Computed values

At the PET-OMat-S (machine-learned potential) level, CaLa2Zn (space group #71) (remark: without LO-TO splitting) shows a highest optical phonon frequency at Γ of 138 1/cm.